{"compound": "Ni2Ag5F12", "space_group": "C2/m", "method": "r2SCAN+U", "elastic stiffness constant C44 [GPa]": 10.6, "elastic stiffness constant C55 [GPa]": 11.4, "elastic stiffness constant C66 [GPa]": 7.1, "elastic stiffness constant C15 [GPa]": 4.2, "elastic stiffness constant C25 [GPa]": -3.6, "elastic stiffness constant C35 [GPa]": -0.5}
{"compound": "strontium metatantalate", "space_group": "C2/m", "method": "r²SCAN", "elastic stiffness constant C44 [GPa]": 52.1, "elastic stiffness constant C55 [GPa]": 64.5, "elastic stiffness constant C66 [GPa]": 48.7, "elastic stiffness constant C15 [GPa]": 29.2, "elastic stiffness constant C25 [GPa]": 14.8, "elastic stiffness constant C35 [GPa]": 2.2}
{"compound": "Pd2US4", "space_group": "I41/a", "method": "r²SCAN", "elastic stiffness constant C16 [GPa]": 17.3}
{"compound": "In2O5P", "space_group": "P-1", "method": "r²SCAN", "elastic stiffness constant C24 [GPa]": 13.5, "elastic stiffness constant C25 [GPa]": -0.2, "elastic stiffness constant C26 [GPa]": -5.2, "elastic stiffness constant C34 [GPa]": 17.7, "elastic stiffness constant C35 [GPa]": 0.0, "elastic stiffness constant C36 [GPa]": 11.5}
{"compound": "RuZrSc", "space_group": "Cmcm", "method": "r²SCAN", "elastic stiffness constant C44 [GPa]": 67.9, "elastic stiffness constant C55 [GPa]": 46.2, "elastic stiffness constant C66 [GPa]": 63.5}
{"compound": "Rh2Nb5Ta4", "space_group": "C2/m", "method": "r²SCAN", "elastic stiffness constant C44 [GPa]": 66.9, "elastic stiffness constant C55 [GPa]": 75.8, "elastic stiffness constant C66 [GPa]": 62.7, "elastic stiffness constant C15 [GPa]": -4.7, "elastic stiffness constant C25 [GPa]": -7.3, "elastic stiffness constant C35 [GPa]": 1.7}
{"compound": "samarium tritelluride", "space_group": "Cmcm", "method": "r2SCAN+rVV10", "elastic stiffness constant C44 [GPa]": 14.9, "elastic stiffness constant C55 [GPa]": 54.4, "elastic stiffness constant C66 [GPa]": 15.5}
{"compound": "C13H7Cl2FO2", "space_group": "P21", "method": "r2SCAN+rVV10", "elastic stiffness constant C44 [GPa]": 4.4, "elastic stiffness constant C55 [GPa]": 10.6, "elastic stiffness constant C66 [GPa]": 4.3, "elastic stiffness constant C15 [GPa]": -8.3, "elastic stiffness constant C25 [GPa]": 0.1, "elastic stiffness constant C35 [GPa]": 2.5}
{"compound": "LaMgCu2Zn2", "space_group": "P-3m1", "method": "r²SCAN", "remark": "elastically unstable", "elastic stiffness constant C11 [GPa]": 131, "elastic stiffness constant C12 [GPa]": 54.7, "elastic stiffness constant C13 [GPa]": 53.1, "elastic stiffness constant C33 [GPa]": 96.2, "elastic stiffness constant C44 [GPa]": -4.1, "elastic stiffness constant C14 [GPa]": 4.7}
{"compound": "Ga2Au3Mg3", "space_group": "C2/m", "method": "r²SCAN", "elastic stiffness constant C44 [GPa]": 29.8, "elastic stiffness constant C55 [GPa]": 16.4, "elastic stiffness constant C66 [GPa]": 19.7, "elastic stiffness constant C15 [GPa]": 0.3, "elastic stiffness constant C25 [GPa]": -1.7, "elastic stiffness constant C35 [GPa]": -3.2}
{"compound": "WPd4Au", "space_group": "Pmmm", "method": "r²SCAN", "elastic stiffness constant C44 [GPa]": 96.7, "elastic stiffness constant C55 [GPa]": 44.3, "elastic stiffness constant C66 [GPa]": 103}
{"compound": "NiGeS3", "space_group": "C2/m", "method": "r2SCAN+rVV10", "elastic stiffness constant C11 [GPa]": 35.6, "elastic stiffness constant C12 [GPa]": 11.0, "elastic stiffness constant C13 [GPa]": 13.5, "elastic stiffness constant C22 [GPa]": 194, "elastic stiffness constant C23 [GPa]": 13.8, "elastic stiffness constant C33 [GPa]": 28.5}
{"compound": "PbPd2Tm2", "space_group": "P4/mbm", "method": "r²SCAN", "elastic stiffness constant C11 [GPa]": 141, "elastic stiffness constant C12 [GPa]": 73.4, "elastic stiffness constant C13 [GPa]": 76.6, "elastic stiffness constant C33 [GPa]": 124, "elastic stiffness constant C44 [GPa]": 35.4, "elastic stiffness constant C66 [GPa]": 32.3}
{"compound": "Cr4Zr2Si5", "space_group": "Ibam", "method": "r²SCAN", "elastic stiffness constant C44 [GPa]": 99.7, "elastic stiffness constant C55 [GPa]": 74.5, "elastic stiffness constant C66 [GPa]": 126}
{"compound": "Al2MgY2", "space_group": "Cmmm", "method": "r²SCAN", "elastic stiffness constant C11 [GPa]": 123, "elastic stiffness constant C12 [GPa]": 36.7, "elastic stiffness constant C13 [GPa]": 44.2, "elastic stiffness constant C22 [GPa]": 101, "elastic stiffness constant C23 [GPa]": 36.2, "elastic stiffness constant C33 [GPa]": 74.8}
{"compound": "KNO3", "space_group": "R3m", "method": "r²SCAN", "elastic stiffness constant C11 [GPa]": 49.3, "elastic stiffness constant C12 [GPa]": 16.8, "elastic stiffness constant C13 [GPa]": 12.1, "elastic stiffness constant C33 [GPa]": 14.9, "elastic stiffness constant C44 [GPa]": 7.0, "elastic stiffness constant C14 [GPa]": -5.6}